gaseous NiOBr⁺, rearranged, cation of: bromooxonickel | ωB97M-V//ωB97X-D3(BJ) | multiplicity of the most stable spin state: 3
gaseous Fe(allyl)⁺, cation of: (allyl)iron | ωB97M-V//ωB97X-D3(BJ) (remark: a ground state's spin is unsure; spin-contaminated) | multiplicity of the most stable spin state: 3